| Compound | Symmetry | Case | Theory | Remark | Result |
|---|---|---|---|---|---|
| (La, Ta) co-doped monoclinic HfO₂ (P21/c) with 3.12% La and 3.12% Ta on the cation sites | - | relaxed lattice parameters and positions (zero stress), one Hf₃₀LaTaO₆₄ SQS, no configurational averaging | r²SCAN+rVV10 | not checked against measurements | Hill bulk modulus 178 GPa; Hill shear modulus 101 GPa |
| gas-phase dissociation HfCp2Cl2 → HfCpCl2 + Cp | - | - | ωB97M-V//ωB97X-D3(BJ) | not checked against measurements | bond dissociation energy at 0 K 4.01 eV |
| the gas-phase dissociative electron attachment e⁻ + IrBr(CO)3 → Ir(CO)3⁻ + Br | - | - | ωB97M-V//ωB97X-D3(BJ) | not checked against measurements | thermochemical threshold energy at 0 K 1.05 eV |
| the gas-phase dissociation nPrCOOH → CH3CH2CH2CO + OH | - | parent molecule: butyric acid | PBE0-D3(BJ)//ωB97X-D3(BJ) | not checked against measurements | bond dissociation energy at 0 K 4.59 eV |
| gaseous Rh(PF3)⁻ | - | singlet, anion of: (trifluorophosphine)rhodium | PBE0-D3(BJ)//ωB97X-D3(BJ) | - | electronic energy of the triplet relative to the singlet 0.50 eV |
| Σ9 (110) twist grain boundary in bcc Nb | - | - | RPBE | the same calculation in r2SCAN missed its lab check | grain boundary energy 0.543 J/m² |
| wurtzite ZnO with uncompensated vacancies on 6.25% of the O sites | - | stress-free, Zn48O45 cell, uniform polarization reversal through the layered hexagonal structure | HSE06 on r²SCAN+rVV10 geometries | not checked against measurements | switching barrier 138.9 meV per formula unit |
| a regular Hf-O bond near the interface of amorphous HfO2 on amorphous InGaZnO4 | - | 2.3 Å into the amorphous HfO2 from interface 1, total charge 0, reaction: Hf-O + H2 → Hf-H + H-O | r2SCAN | one path at one site in one model; not checked against measurements | forward barrier 0.37 eV; reverse barrier 0.35 eV; reaction energy (final less initial state) 0.02 eV |
| α-cristobalite SiO₂(101) slab bearing 4.9 single silanols (≡Si-OH) per square nanometer of surface | - | band of the torsion of OH bonded to Si (2 modes per cell) at the reacting site after the step O-H* + Hf(OMe)4 → O-Hf(OMe)3* + MeOH, in-plane cell area of 1.6 nm² | PBEsol | not checked against measurements; the product may have lower forms | infrared intensity (per cell, field normal to the surface) 27 km/mol |
| Zr_Se in free-standing monolayer 1T-ZrSe₂ | - | - | HSE06 | the same atoms are lower as another defect; such values missed their lab check | transition level above valence band (+2/+1) 0.72 eV; transition level below conduction band (+2/+1) 0.49 eV; transition level relative to the vacuum level (+2/+1) -5.46 eV |
| wurtzite AlN with Be on 8.33% of the cation sites and Ti on 8.33% of the cation sites | - | stress-free, one quasi-random Al40Be4Ti4N48 cell | PBEsol | - | longitudinal sound speed along c at open circuit 10.07 km/s |
| polar orthorhombic (Pca21) Hf₀.₅Zr₀.₅O₂ with La on 6.25% of the cation sites and compensating vacancies on 1.56% of the O sites | - | mechanically free, single SQS configuration Hf₁₅Zr₁₅La₂O₆₃, uniform polarization flip, spacer layers turn polar and polar layers turn into spacers | r2SCAN | not checked against measurements | switching barrier 51.4 meV per formula unit; energy of the reversed state relative to the start, with the dopants left in place 26.6 meV per formula unit; spontaneous polarization (half the charge switched along c) 44.0 μC/cm² |
| Ir | Fm-3m | Sn on Ir's site at the top of the slip by 1/6[11-2] on (111) | r2SCAN | not checked against measurements | segregation energy (on the site nearest the fault plane, negative if bound) -0.317 eV; change in the fault energy per 1% of sites (estimated for a dilute random solution) -17.6 mJ/m² |
| a-InGaZnO₄ | - | Ga atom (bonded to 5 O; 3.38 Å from the defect) at an O vacancy (charge +2; the missing O was bonded to 2 Ga and 1 Zn; nearest metals Ga at 2.3 Å, Zn at 2.6 Å, Ga at 3.0 Å, Ga at 3.4 Å and Zn at 3.4 Å) | LAK on r²SCAN geometries | such values missed their lab check; a learned potential made the glass | quadrupole coupling C_Q of ⁷¹Ga 8.3 MHz |
| the gas-phase dissociative electron attachment e⁻ + Mo(PF3)4 → Mo(PF3)3⁻ + PF3 | - | - | r²SCAN-D4//ωB97X-D3(BJ) | not checked against measurements | thermochemical threshold energy at 0 K -0.21 eV |
| 4H-silicon carbide | P6₃mc | Li at the Si position (LiSi), 4H, Si(k) site, q = -3, defect concentration 1×10²⁰ cm⁻³, free-carrier scattering neglected, directionally averaged | PBEsol (partly with r²SCAN force constants) + T-matrix and Boltzmann transport | the same calculation in r2SCAN missed its lab check on dopants that give free carriers | lattice thermal conductivity at 300 K (with only the defect's mass change) 354 W/(m K) |
| amorphous In-Ga-Zn-O (In:Ga:Zn = 4:2:3) | - | In atom (bonded to 6 O; 2.75 Å from the defect) at an O vacancy holding two H (charge +2; as one H on metal and a hydroxyl; the missing O was bonded to 3 In; nearest metals In at 2.0 Å, In at 2.2 Å, In at 2.2 Å, Ga at 3.0 Å and Zn at 3.1 Å) | r2SCAN | not checked against measurements; a learned potential made the glass; without the cell's charged background, about 0.2 eV higher per unit of positive charge; with the core hole its sign may differ | initial-state In 1s binding-energy shift (relative to its element's mean in the defect-free film) 0.30 eV; initial-state In 1s binding-energy shift (relative to the same atom without the defect) 0.46 eV |
| amorphous In-Ga-Zn oxide (In:Ga:Zn = 4:1:1) | - | 102 O atoms, defect-free, quenched sample 3 | r2SCAN | such values missed their lab check; a learned potential made the glass | mean size of the quadrupole coupling C_Q of ¹⁷O (over all) 3.24 MHz; mean size of the quadrupole coupling C_Q of ¹⁷O (over the 34 bonded to 3 metals) 4.75 MHz; mean size of the quadrupole coupling C_Q of ¹⁷O (over the 67 bonded to 4 metals) 2.51 MHz |
| HfCl₄ adsorbed on single-layer MoS₂ without a substrate | - | intact molecule, surface coverage 0.72 nm^-2 | RPA+rSE@PBEsol//r²SCAN+rVV10 | not checked against measurements | adsorption energy (negative if bound) -0.46 eV |
| extra O atom on the surface of free-standing puckered monolayer SnSe | - | - | r²SCAN+rVV10 | the same atoms are lower as another defect; an unsure charge correction; such values missed their lab check | transition level above valence band (0/-2) 0.80 eV; transition level below conduction band (0/-2) 0.58 eV; transition level relative to the vacuum level (0/-2) -3.85 eV |
| amorphous In-Ga-Zn-O (In:Ga:Zn = 3:1:2) | - | Zn atom (bonded to 4 O; 3.29 Å from the defect) at interstitial H (charge -1; as a hydroxyl; nearest metals Zn at 2.2 Å, In at 2.4 Å, In at 2.6 Å, In at 2.7 Å and Ga at 3.0 Å) | HSE06 on r²SCAN geometries | such values missed their lab check; a learned potential made the glass; metals trap two of the electrons, and in HSE06 such forms are almost never as stable as charge +1 | quadrupole coupling C_Q of ⁶⁷Zn 38.4 MHz |
| gallium antimonide | F-43m | (111) coherent twin boundary, rotation-type twin, equibiaxial in-plane tensile strain of 2%, twin-to-twin separation 35 Å | TASK on r²SCAN geometries | not checked against measurements; a shift away from the gap comes only from the repetition | calculated band gap narrowing -0.005 eV; valence band edge relative to the perfect crystal's 0.001 eV; conduction band edge relative to the perfect crystal's 0.006 eV |
| isolated Cu atom on substrate-free 1H-WS₂ single layer with two side-by-side through-thickness S divacancies | - | - | rev-vdW-DF2 on r²SCAN+rVV10 geometries | the same calculation in r2SCAN+rVV10 missed its lab check | energy relative to the free atom (at the transition state for passing through) -0.82 eV; energy relative to an adatom on the pristine sheet (at the transition state for passing through) 0.29 eV |
| O_i in a-Ga-Zn-O (Ga:Zn = 1:1) | - | at a site where it rests at charge 0 as a peroxide ion, with O bonded to Ga at 1.94 Å, Zn at 2.05 Å, Zn at 2.06 Å, and O bonded to Zn at 1.95 Å, Zn at 2.33 Å, Zn at 2.41 Å, Fermi level at the conduction band minimum, against ½O2 | DD-PBE0 | a learned potential made the glass; not checked against measurements, and a related check on crystals missed; a single hole may be bound too weakly; one site in one model | formation energy (charge -1) -0.54 eV |
| H⁺ fragment ion production via e⁻ + TaHF₄ → TaF₄ + H⁺ + 2e⁻ in the gas phase | - | - | B2GP-PLYP-D3(BJ)//ωB97X-D3(BJ) | not checked against measurements | thermochemical threshold energy at 0 K 16.44 eV |
| Σ3 [1-10] (331)/(5 5 11) asymmetric tilt boundary in fcc copper | - | - | LAK + Landauer transport | the same calculation in r2SCAN missed its lab check | specific resistance 0.0989 fΩ m²; mean electron reflection probability (incident from the (331) grain) 11.3 %; mean electron reflection probability (incident from the (5 5 11) grain) 9.06 %; Landauer conductance per area 1.026 ×10¹⁵ S/m² |
| Si(100)-(2×1):H with one H per dimer atom | - | reaction Si-H* + Hf(MeCp)2Me(OMe) → Si-Me* + HfH(MeCp)2(OMe) (Hf(MeCp)2Me(OMe) = methoxo(methyl)bis(methylcyclopentadienyl)hafnium), at a gas pressure of 10 Pa, in a 1.18 nm² simulation cell | transition-state theory on optB88-vdW//r²SCAN+rVV10 | r2SCAN+rVV10 missed its lab check on sticking probabilities; with estimated vibrations | log10 of the rate constant of the reaction from the adsorbed state in s⁻¹ (250 °C) -2.2 |
| polar orthorhombic (Pca21) ZrO2 | - | clamped to the polar phase's (111) plane at -3% biaxial strain, in its own lowest orientation | PBEsol | not checked against measurements | energy relative to the polar Pca21 film -0.7 meV per formula unit |
| amorphous In-Ga-Zn oxide (In:Ga:Zn = 3:1:1) | - | O atom (of a hydroxyl; neighbours In at 2.27 Å (which has 6 O), In at 2.28 Å (6 O), In at 2.62 Å (6 O); H at 0.972 Å; 0.97 Å from the defect) at interstitial H (charge +1; as a hydroxyl; nearest metals In at 2.6 Å, In at 2.6 Å, In at 3.0 Å, Ga at 3.2 Å and In at 3.8 Å), 1 eV broadening, energy scale calibrated to ZnO's measured peak | r²SCAN with a full core hole | such values missed their lab check; a learned potential made the glass | onset of the O K-edge absorption (where the cross-section reaches 0.25 Mb) 533.12 eV; centroid of the O K-edge absorption (over 528 to 548 eV) 538.78 eV; peak energy of the O K-edge absorption (1st of 2 peaks) 535.2 eV; peak energy of the O K-edge absorption (2nd of 2 peaks) 538.7 eV |
| breaking of the Si-O bond in a cluster model of SiO₂, SiF₃-OSi(OSiH₃)₃, by HF with H₃O⁺ participation in the aqueous phase | - | associative reaction path, 1 M etchant as a preformed complex, 3 added explicit waters | ωB97M-V/SMD//B3LYP-D4 | this method missed its lab check | gas-phase electronic part of the Gibbs energy barrier at 25 °C -26.7 kJ/mol; continuum solvation part of the Gibbs energy barrier at 25 °C -2.2 kJ/mol; zero-point part of the Gibbs energy barrier at 25 °C 14.4 kJ/mol; thermal enthalpy part of the Gibbs energy barrier at 25 °C -2.6 kJ/mol; entropic (-TΔS) part of the Gibbs energy barrier at 25 °C 64.0 kJ/mol |
| bare Ru(0001) surface | - | bis(ethylcyclopentadienyl)ruthenium adsorbed on a full inhibitor layer of butanal (bound by butanal → C4H7O* + ½ H2; 3.8 per nm²), A = 1.57 nm² per cell | r²SCAN+rVV10 | - | shortest distance from the molecule's H to an inhibitor's H 2.14 Å; height of the precursor's Ru above the undisturbed layer's top heavy atom 2.2 Å; net Bader charge of the adsorbed molecule 0.02 e |
| the gas-phase dissociative ionization e⁻ + MoCp(OMe)2 → MoCp(OMe)⁺ + OCH3 + 2 e⁻ | - | - | PBE0-D3(BJ)//ωB97X-D3(BJ) | not checked against measurements | thermochemical threshold energy at 0 K 8.93 eV |